Simulation summary

We ran HSE06 on r2SCAN geometries on Cu_i at the 30° Zn-core Shockley partial in ZnSe [F-43m, cubic] (Burgers vector 1/6⟨112⟩, line along ⟨110⟩, glide plane (111), core structure: glide set, unreconstructed, one defect per 16.0 Å of line) (remark: not checked against measurements) and found that its equilibrium charge state q at the dislocation core for EF = E_VBM + Eg/2 is 1 e and its equilibrium charge state q in the bulk for EF = E_VBM + Eg/2 is 1 e. When O_i near the m-HfO2(001)/a-SiO2 interface (depth of 5.4 Å in amorphous SiO2 from interface 2, 2 Si neighbor(s) in charge state 0, 2 Si neighbor(s) in charge state -2) is calculated with HSE (remark: one site in one model; the defect moves or rebonds away from this site), the net magnetic moment (spin only) in charge state 0 is 0.00 μB, the minimum bond length at the O atom (O–Si bond), charge state 0 is 1.606 Å and the IAO partial charge on O (charge state 0) is -0.92 e. When H2O2* + Cl* → OOH* + HCl* on Rh(111) (6.0 Cl/nm² precoverage) (surface cell area 1.01 nm²) is calculated with harmonic transition-state theory on optB88-vdW//rev-vdW-DF2 (remark: the same calculation in rev-vdW-DF2 missed its lab check on clean surfaces' barriers; an adsorbed state may be short-lived; only an estimate, as no saddle converged), the log10 of the forward rate constant in s⁻¹ at 200 °C, per site at unit coverages is 3.4, the log10 of the forward rate constant in s⁻¹ at 300 °C, per site at unit coverages is 4.8, the log10 of the forward rate constant in s⁻¹ at 400 °C, per site at unit coverages is 5.8 and the log10 of the reverse rate coefficient in s⁻¹ per surface site at 300 °C, for unit coverages of the reacting species is 12.6. When one HF molecule in normal-density amorphous SiO2 generated by bond switching (at one cell's bottleneck, in a ring of 8 Si and 8 O atoms, centred 1.98 Å from the nearest atom of the undisturbed glass, closest contact H to O 1.60 Å) is calculated with transition-state theory on r2SCAN+rVV10 (remark: not checked against measurements; the glass is a bond-switching model; uncertain by an order of magnitude or more; a real film may be far more permeable), the log10(P in mol/m/s/Pa) for the given cell, dilute-gas regime, 200 °C is -16.4, the log10(P in mol/m/s/Pa) for the given cell, dilute-gas regime, 400 °C is -15.9 and the log10(P in mol/m/s/Pa) for the given cell, dilute-gas regime, 900 °C is -15.4. When the aqueous-phase reaction [TiO(H2O)5]²⁺ + C2H8O7P2 → [Ti(C2H8O7P2)(OH)2(H2O)2]²⁺ + 2 H2O (ligand, in any protonation state: 1-hydroxyethane-1,1-diphosphonate) is calculated with r2SCAN-D4/SMD//B3LYP-D4 with 12 explicit outer waters (remark: not checked against measurements, and ωB97M-V/SMD's mean absolute error on binding constants is 2.5 log units; a species often fell apart among outer waters), the log Keq at 25 °C is 7.0. When the reaction Si-H* + Si(OEt)4 → Si-OEt* + SiH(OEt)3 (ligand's swap with surface hydrogen) on H:Si(100)-2×1 with both atoms of every dimer singly terminated (1.18 nm² supercell) is calculated with RPBE//r2SCAN+rVV10 (remark: not checked against measurements; a lower path may exist), the reaction barrier with respect to the adsorbed initial state is 2.28 eV, the transition-state energy relative to the separated reactants is 2.64 eV, the transition-state energy relative to the adsorbed products is 1.96 eV and the overall activation energy (maximum energy increase from any state to any later state, including desorption) is 2.64 eV. We ran r²SCAN on a Zn atom (bonded to 4 O; 2.36 Å from the defect) at interstitial H (charge -1; as a hydroxyl; nearest metals Zn at 2.4 Å, In at 2.7 Å, In at 3.1 Å, Ga at 3.1 Å and Ga at 3.2 Å) in amorphous multicomponent oxide with In, Ga and Zn cations in a mole ratio of 4:1:1 (remark: not checked against measurements; a learned potential made the glass; it may ionize in a larger cell; metals trap two of the electrons, and in HSE06 such forms are almost never as stable as charge +1; includes a lasting rearrangement of the glass; without the cell's charged background, about 0.2 eV higher per unit of positive charge; with the core hole its sign may differ) and found that its Zn 1s binding energy shift without final-state effects, relative to the Zn average in the defect-free film is -0.09 eV and its Zn 1s binding energy shift in the initial-state approximation, relative to the same atom without the defect is 0.23 eV. When Al on Cd's site at the Te core of the Frank partial of interstitial type in CdTe [F-43m, cubic] (b = 1/3⟨111⟩, ξ = ⟨110⟩, SF plane (111), best core geometry from the search, supercell length 18.5 Å per defect along the line) is calculated with HSE06 on r2SCAN geometries (remark: not checked against measurements), the equilibrium charge state q at the dislocation core for EF = E_VBM + Eg/2 is 1 e and the equilibrium charge state q in the bulk for EF = E_VBM + Eg/2 is 1 e. We ran PBEsol on HSE06 geometries on the silver interstitial in baddeleyite-type HfO2 (charge +2, spin 1/2, about Ci symmetry, nucleus: Hf with 7 O at 2.04 to 2.22 Å, 2.99 Å from the atom with the most spin, mean of 2 alike) and found that its site spin magnetisation (Voronoi-cell integration) is -0.003 electrons. We ran HISS on the complex formed by a substitutional arsenic atom and a substitutional phosphorus atom in Ge (spin magnetic moments of 1 and 0 μB in charge states +1 and 0, respectively, metastable in charge state 0) (remark: the pair isn't bound at some charges; such values missed their lab check) and found that its vertical emission energy for radiative electron capture at charge state +1 is 0.30 eV, its E_opt (vertical), electron photoionization to the conduction band from charge 0 is 0.68 eV, its vertical luminescence energy for valence-band hole capture, initial defect charge 0 is 0.38 eV and its optical ionization energy (vertical) for hole detrapping from charge +1 is 0.77 eV. When the second transition state in the aqueous cleavage of the Ge-O bond of Ge(OH)3-OH by F⁻ (3 further explicit waters, etchant at 1 mol/L, associative path; at this point: Ge-O breaks and 2 H transfers) is calculated with B3LYP-D4/C-PCM, the Ge(central)–O(leaving) bond length is 2.767 Å and the magnitude of the imaginary vibrational frequency is 87 cm^-1. When silver diffusing by the vacancy mechanism in Ti2AlN [P6_3/mmc, hexagonal] (on the Al sublattice, in a pair with one Al vacancy) is calculated with r²SCAN (remark: this method missed its lab check), the extrinsic diffusion activation energy (fixed vacancy concentration) is 0.78 eV. When perovskite BaZrO3 with 1 Sc for Zr and 1 interstitial H in 8 formula units (lowest arrangement found, stress-free, space group Pm, pseudocubic axes a ≤ b ≤ c) is calculated with DFT-LDA (remark: not checked against measurements; includes local shifts around the defects), the avg. Zr polar shift ∥ a is 0.003 Å, the average Zr polar off-centering along b is 0.019 Å, the site-averaged Zr polar displacement δc is 0.000 Å and the ionic polarization calculated from formal charges is 0.9 μC/cm². We ran LAK with a full core hole on r2SCAN geometries on an O atom (neighbours Ga at 1.86 Å (which has 5 O), Ga at 1.89 Å (6 O), Ga at 1.94 Å (5 O)) in non-crystalline In-Ga oxide of metal composition In:Ga = 1:2 (undefected host, quenched structure no. 2, broadening width 1 eV, energies corrected to reproduce the experimental peak in ZnO) (remark: such values missed their lab check; a learned potential made the glass) and found that its oxygen K-edge photoabsorption onset (defined by σ reaching 0.25 Mb) is 532.80 eV, its O K-edge absorption centroid position in the 528–548 eV window is 538.88 eV, its location of the 1st of 3 maxima in the O K-edge absorption cross-section is 534.3 eV, its O K-edge XAS peak position (peak 2 of 3) is 539.4 eV and its E_peak (O K-edge absorption, peak 3 of 3) is 544.7 eV. When Tc on Zr's site in monoclinic ZrO2 [P21/c] (net spin 1 μB at charge -2 and 2 μB at charge -3) is calculated with DD-r2SCAN (remark: the spin is unsure; a lower electronic state was found; one charge is never the lowest (negative U); one vibration describes it poorly; such values missed their lab check), the Huang–Rhys factor on the q = -2 potential energy surface, starting from the q = -3 structure is 67, the effective mode energy in charge state -2, one-dimensional -2/-3 configuration coordinate is 25 meV and the effective mode energy in charge state -3, one-dimensional -2/-3 configuration coordinate is 26 meV. When atomic H adsorbed on Si-terminated MnP-type RhSi(011) (axes b < a < c) precovered with 8.8 Cl per nm² (1.58 nm² cell) is calculated with rev-vdW-DF2, the adsorbate net charge from Bader charge analysis is -0.04 e, the change in work function due to adsorption is -0.02 eV and the harmonic ν_max of the adsorbate is 1933 cm^-1. We ran ωB97X-D3(BJ) on the gas-phase TaH2I3 + AlH3 ligand-exchange product complex before dissociation into TaH3I2 and AlH2I (singlet spin state) and found that its entropy with respect to the infinitely separated reactants (298 K, 1 bar) is -147.5 J/(mol K), its Ta–Al bond length (additional bond between the reactants) is 2.74 Å, its Ta-Al MBO (additional reactant–reactant bond) is 0.49, its Ta–H bond length (additional bond between the reactants) is 1.87 Å, its Ta-H MBO (additional reactant–reactant bond) is 0.49 and its H–Al bond length (additional bond between the reactants) is 1.70 Å. We ran HSE06+D3(BJ) on the oxygen vacancy (V_O) close to the interface of SnO(001) with amorphous Al2O3 (layer: amorphous Al2O3, distance from interface 2: 6.1 Å, bonded atoms: 3 Al) (remark: one site in one model; not converged with the cell's size; a lower structure may be missing; this method missed its lab check) and found that its effective U for charge state +1 is -1.19 eV. When Al on Si's site next to N on C's site in 4H-SiC [P63mc] (4H polytype, charge 0, on the Si site with 4 C at 1.88 to 1.89 Å and the C site with 4 Si at 1.88 to 1.90 Å, atom: N with 3 Si at 1.86 to 1.87 Å and 1 Al at 2.00 Å, part of the defect) is calculated with PBEsol ΔSCF on r2SCAN geometries (remark: such values missed their lab check), the N 1s BE shift referenced to the nitrogen-on-carbon defect with charge +1 is -0.81 eV. When one impact of a neutral 25 eV Ne atom on bare W(110) surface (normally incident, aimed 0.87 Å from a top-layer W atom and 0.84 Å from one 2.1 Å deep, substrate temperature 0 K, depths relative to the highest substrate atom, negative above it) is calculated with r2SCAN molecular dynamics (remark: one trajectory, not a mean), the potential energy change ΔV at 107.9 fs along the trajectory is 4.30 eV and the potential energy change ΔV at 233.9 fs along the trajectory is 3.01 eV. We ran r2SCAN+rVV10//rev-vdW-DF2 on CH3C(CH)(O)O* → CH3C(C)(O)O* + H* on Ir(100) (remark: not checked against measurements) and found that its ΔEr (each adsorbed species calculated separately) is 0.06 eV. When gaseous InH(OMe) (name: hydrido(methoxo)indium) is calculated with G0W0@ωB97X-D3(BJ)//ωB97X-D3(BJ) (remark: not checked against measurements), the binding energy of the occupied level numbered 7 from the HOMO, degenerate sets counted once is 15.0 eV, the binding energy of the occupied level numbered 8 from the HOMO, degenerate sets counted once is 15.4 eV, the binding energy of the occupied level numbered 9 from the HOMO, degenerate sets counted once is 21.4 eV, the binding energy of the occupied level numbered 10 from the HOMO, degenerate sets counted once is 24.7 eV, the binding energy of the occupied level numbered 11 from the HOMO, degenerate sets counted once is 24.9 eV and the binding energy of the occupied level numbered 12 from the HOMO, degenerate sets counted once is 29.6 eV. We ran LAK on r2SCAN geometries on an O atom (bonded to 2 In and 1 Ga; 3.79 Å from the defect) at interstitial H (charge -1; as a hydroxyl; nearest metals Zn at 2.4 Å, Zn at 2.5 Å, Ga at 2.9 Å, Ga at 3.2 Å and In at 3.3 Å) in amorphous multicomponent oxide with In, Ga and Zn cations in a mole ratio of 3:1:2 (remark: such values missed their lab check; a learned potential made the glass; it may ionize in a larger cell; metals trap two of the electrons, and in HSE06 such forms are almost never as stable as charge +1; includes a lasting rearrangement of the glass) and found that its NQCC C_Q for ¹⁷O is 3.10 MHz. We ran HSE on Ga-on-Si substitution near the SiO2/polar Al0.25Ga0.75N interfaces (interface 1, a-SiO2 on the metal face of Al0.25Ga0.75N(0001), 2.3 Å into the SiO2, site coordinated by 4 O) (remark: one site in one model) and found that its net magnetic moment (spin only) in charge state 0 is 1 μB, its minimum bond length at the Ga atom (Ga–O bond), charge state 0 is 1.754 Å, its IAO partial charge on Ga (charge state 0) is 1.15 e and its Hirshfeld spin population of the most spin-polarized atom, N, charge state 0 is 0.79 μB.